Computed values

Formula	Symmetry	Functional	Mean electron mass [m_e]	experiment
orthorhombic HgClO4H	Pbcm, orthorhombic	r²SCAN+rVV10	1.10	-
tetragonal CaBa2S2I2	I4/mmm, tetragonal	r²SCAN+rVV10	0.70	-
monoclinic SmPrRb2Se4	P2/m, monoclinic	r²SCAN+rVV10	0.56	-
orthorhombic MnGdKTe3	Cmcm, orthorhombic	r²SCAN+rVV10	4.00	-
orthorhombic ReK3S4	Cmc21, orthorhombic	r²SCAN+rVV10	1.80	-
monoclinic V4CuLiO12	C2, monoclinic	r2SCAN meta-GGA	6.10	-
monoclinic V2LiO2F3	Cc, monoclinic	r²SCAN+U	5.10	-
rhombohedral MgAs2Se4	R-3m, rhombohedral	r²SCAN+rVV10	0.19	-
monoclinic Cu2K2TeO6	C2/m, monoclinic	r2SCAN meta-GGA	20.00	-
monoclinic MoLiP2O7	P21, monoclinic	r²SCAN+U	2.70	-
monoclinic BiLaBa2O6	P21/c, monoclinic	r2SCAN meta-GGA	0.53	-
skutterudite IrP3	Im-3	r2SCAN meta-GGA	0.89	-
triclinic PdBrCl3	P1, triclinic	r²SCAN+rVV10	6.70	-
hollandite TiO2	I4/m, tetragonal	r2SCAN meta-GGA	1.90	TiO2 (anatase, I41/amd): electron mass = 1 m_e (approximate)
hexagonal Eu5P3O12Cl	P63/m, hexagonal	r2SCAN meta-GGA	0.52	-
orthorhombic ZnSrOTe	Cmc21, orthorhombic	r2SCAN meta-GGA	0.24	-
alpha-Ta2SrO6	-	r2SCAN meta-GGA	1.10	-
rhombohedral BiLuTe3	R3m, rhombohedral	r²SCAN+rVV10	0.68	-
monoclinic In3Y2LaTe6	C2/m, monoclinic	r²SCAN+rVV10	0.62	-
C2H2O4·2H2O	P21/c	r²SCAN+rVV10	4.00	-
SrCaSe2	P4/nmm	r²SCAN+rVV10	0.40	-
tetragonal CaFr2I2Cl2	I4/mmm, tetragonal	r²SCAN+rVV10	0.33	-
monoclinic Ho2CeCs3Te6	C2/m, monoclinic	r²SCAN+rVV10	4.30	-
tetragonal AcPbO2Cl	I4mm, tetragonal	r²SCAN+rVV10	0.48	-
tetragonal BiBaK2H	P4/mmm, tetragonal	r²SCAN+rVV10	0.43	-
monoclinic LiNa5Cl6	C2/m, monoclinic	r2SCAN meta-GGA	0.42	-
monoclinic Pa2InNa3Te6	C2/m, monoclinic	r²SCAN+rVV10	8.00	-
monoclinic RuCaBO5	C2/c, monoclinic	r2SCAN meta-GGA	1.10	-
NaCuZn2Cl6	C2/c	r²SCAN+rVV10	0.43	-
monoclinic Ag2GdO4	C2/c, monoclinic	r2SCAN meta-GGA	2.70	-
trigonal V2Ca4O9	P-3c1, trigonal	r2SCAN meta-GGA	13.00	-
trigonal CrMnYO6	P-31c, trigonal	r²SCAN+U	4.30	-